DFT results

We ran DFT (PBE) on Sc3V3Tl2C2 in P-4m2 (-0.5% biaxial strain in the (110) plane) and found that its net magnetic moment μ is 0.3 Bohr magnetons per atom.
When Li4MoFe3P4 in Amm2 is calculated with DFT (PBEsol), the net magnetic moment μ is 0.2 Bohr magnetons per atom.
When orthorhombic HfCoNiSi2 in F222 (ordered I-4m2 structure) is calculated with DFT (PBE), the net magnetic moment μ is 0.1 Bohr magnetons per atom.
When monoclinic CoNi2Cu in P2/m is calculated with DFT (PBEsol), the net magnetic moment μ is 0.7 Bohr magnetons per atom.
When W3VS7Se in P3m1 (+2.4% biaxial strain in the (0001) plane) is calculated with DFT-LDA, the net magnetic moment μ is 0.0 Bohr magnetons per atom.
We ran SCAN on cubic Pd3Fe in Pm-3m (using the Ni3Fe cell parameters) and found that its net magnetic moment μ is 1.1 Bohr magnetons per atom. Experiment gives unstrained Pd3Fe (phase not stated) a saturation moment per atom of 1.09 μB (atomically ordered, extrapolated to 0 K and infinite field, magnetic induction).
We ran r2SCAN meta-GGA on FeAl in Pm-3m (+1.6% biaxial strain in the (001) plane, other dimensions held) and found that its net magnetic moment μ is 1.0 Bohr magnetons per atom.
We ran DFT (PBEsol) on cubic MnS2 in Fd-3m (-0.75% [111] uniaxial strain) and found that its net magnetic moment μ is 0.9 Bohr magnetons per atom.
We ran DFT (PBE) on cubic Ni in Im-3m and found that its net magnetic moment μ is 0.5 Bohr magnetons per atom. In experiments on Ni (bcc, Im-3m), the saturation moment per atom is 0.52 μB (film under 3.5 nm thick on GaAs(001)).
We ran RPBE on orthorhombic MnFePd3Ni3 in Amm2 ((001)-plane biaxial strain: -1.5%) and found that its net magnetic moment μ is 1.2 Bohr magnetons per atom.
We ran r2SCAN meta-GGA on monoclinic Mn4FeVO8 in C2/m and found that its net magnetic moment μ is 0.3 Bohr magnetons per atom.
We ran rVV10 on trigonal VSnS4 in P3m1 and found that its net magnetic moment μ is 0.2 Bohr magnetons per atom.
We ran PBE+rVV10L on hexagonal MoVS2Se2 in P-6m2 ((0001)-plane biaxial strain: -0.75%) and found that its net magnetic moment μ is 0.1 Bohr magnetons per atom.
When Li3CrNi4O8 in C2/m is calculated with PBE+U, the net magnetic moment μ is 0.6 Bohr magnetons per atom.
We ran DFT (PBE) on hexagonal K3Mo2Cl9 in P6_3/mmc ((0001)-plane biaxial strain: +2.4%) and found that its net magnetic moment μ is 0.3 Bohr magnetons per atom.
We ran DFT (PBE) on FeNiSn2 in P6/mmm (at 3 GPa) and found that its net magnetic moment μ is 0.4 Bohr magnetons per atom.